Calculated properties

Ba2RhAg2 [C2/m]
functional: DFT (r2SCAN)
elastic modulus c46: 2.2 GPa

Ti5MoN6 [C2/m]
functional: DFT (r2SCAN)
elastic modulus c46: 46.9 GPa